V$_{2}$MnBaK$_{2}$O$_{8}$ (P-3m1, no. 164) was studied in r2SCAN+rVV10, where its largest single-site spin moment (m$_{max}$) equals 4.290 μB. CsRb3Hg4 (P1) was studied in DFT (PBEsol), where its electronic DOS in a window of about ±0.4 eV centered on the Fermi energy equals 0.587 states/eV per atom and its energy of mixing ΔE$_{mix}$ (reference states: CsHg and RbHg, both in space group P-1) equals 1.663 meV/atom. Within PET-OMat-S (machine-learned potential), Sn$_{2}$Pb$_{2}$SeTe$_{3}$ (R3m, no. 160) is found to have a G$_{H}$ of 11.04 GPa, an isotropic Young's modulus in the Voigt–Reuss–Hill (VRH) scheme of 29.32 GPa, an elastic constant C$_{11}$ of 55.67 GPa, an elastic constant C$_{12}$ of 20.97 GPa, an elastic constant C$_{13}$ of 21.61 GPa and an elastic constant C$_{33}$ of 29.56 GPa. A (100)-oriented surface of Rb$_{2}$HOBr (P2$_{1}$/m, no. 11) (slab thickness = 13.1 Å) was studied in DFT (r2SCAN), where its electron affinity equals 0.66 eV. A (11-20)-oriented surface of Al$_{3}$InN$_{2}$As$_{2}$ (P3m1, no. 156) (slab thickness = 3.6 Å) was studied in DFT-LDA, where its ionization energy equals 5.68 eV. Within optB88-vdW+U, a neutral Mn-on-As antisite in CaMn2NAs (Cmcm) (30-atom cell) is found to have a net μ$_{spin}$ per cell of 6.002 μB and a largest single-site spin moment (m$_{max}$) of 4.284 μB. InClBr$_{2}$ (C2, no. 5) was studied in HSE06+D3(BJ), where its calculated largest eigenvalue gap in the neighborhood of the Fermi level equals 3.872 eV and its calculated energy gap between occupied and unoccupied states equals 3.872 eV. Within v2-sregTM, Pd$_{3}$In intermetallic (Pm-3m, no. 221) is found to have an electronic DOS in a window of about ±0.4 eV centered on the Fermi energy of 0.724 states/eV per atom.